First-principles data

[PBEsol] MnPd in P4/mmm: DOS within ~0.4 eV of EF = 0.544 states/eV per atom, largest single-site spin moment (m_max) = 3.637 μ_B, E_MCA (positive: easy axis, negative: easy plane) = -0.156 meV/atom, MAE density (easy axis if positive) = -1.795 MJ/m³, orbital moment m_orb of the most strongly magnetic element = 0.011 μ_B [measured: MnPd (CuAuI type, P4/mmm): ordered moment = 4.4 μB (for Mn, 298 K, neutron diffraction)]
[GAM] CuInMg5 in P4/mmm: calculated band gap = 0.0 eV